First-principles data

r2SCAN gives Co substituting for Si at the coincidence interface of Si-terminated CoSi2(111) with Ti(0001) (one antisite atom per 0.86 nm², matched at 7:12 surface cells, rotated by 10.9°, Ti strained by -2.2% and -2.2%) (remark: not checked against measurements; an idealized interface, with no sites tried inside the Ti; the partner has distorted; the host has moments that may be an artifact; the interface was relaxed in a higher electronic state; the conductor would break within itself first) a free-surface segregation energy from a substitutional site in bulk CoSi2 (negative if bound) (antisite atom on the Ti fracture surface) of 0.44 eV.